Computed values

Calculations on a C atom (in C4MoO4; bonded to O and Mo, and to 3 Rh of the surface) of reacted Mo(CO)6 (split into C4MoO4 (on Rh) and 2 × CO (on Rh)) on pristine rhodium (111) substrate (1.01 nm⁻² coverage) with r2SCAN ΔSCF on r2SCAN+rVV10 geometries (remark: not checked against measurements; other products may be lower) yield a C 1s core-level shift (work function of the adsorbate-free surface added) with respect to C bound to O and Mo in gaseous molybdenum hexacarbonyl of -2.98 eV, an initial-state part of the C 1s shift (relative to C bonded to O and Mo in gaseous hexacarbonylmolybdenum, after adding the adsorbate-free surface's work function) of 0.14 eV and a final-state (screening) part of the C 1s shift (relative to C bonded to O and Mo in gaseous hexacarbonylmolybdenum, after adding the adsorbate-free surface's work function) of -3.12 eV. With r2SCAN ΔSCF on r2SCAN+rVV10 geometries, we obtain for a C atom (in C5H7O2; bonded to O and 2 C; one of 2 alike) of reacted acetylacetone (enol) (split into C5H7O2 (on Hf) and H (on O)) on pristine (-111) facet of m-HfO2 (0.76 nm⁻² coverage) (remark: not checked against measurements; other products may be lower; less sure, as electrons probably drifted into a level that the hole pulls down) a C 1s XPS chemical shift with respect to the C atom of gaseous acetylacetone that is bonded to O and 2 C and lies 1.31, 1.38 and 1.49 Å from its non-hydrogen neighbours of -0.54 eV and a final-state (screening) part of the C 1s shift (relative to C bonded to O and 2 C in gaseous Hacac, 1.31, 1.38 and 1.49 Å from its heavy neighbours) of -1.31 eV. Calculations on a C atom (in C5H7O2; bonded to H and 2 C) of reacted acetylacetone (enol) (split into C5H7O2 (on Zn) and H (on O)) on hydroxylated wurtzite ZnO(0001) with a bridging OH density of 5.6 × 10¹⁴ cm⁻² (0.92 nm⁻² coverage) with HSE06 ΔSCF on r2SCAN+rVV10 geometries (remark: not checked against measurements; the slab has an unscreened polarization field; other products may be lower) yield a C 1s binding energy shift relative to C bonded to H and 2 C in gas-phase acetylacetone of -2.25 eV. Calculations on a C atom (in C2H5; bonded to 3 H and C) of reacted GaEt3 (split into C4H10Ga (on Al and O) and C2H5 (on Al)) on pristine α-Al2O3(0001) (0.73 nm⁻² coverage) with HSE06 ΔSCF on r2SCAN+rVV10 geometries (remark: not checked against measurements; other products may be lower) yield a C 1s chemical shift ΔE_b against C with 3 H and one C as neighbours in triethylgallium vapour of -1.20 eV.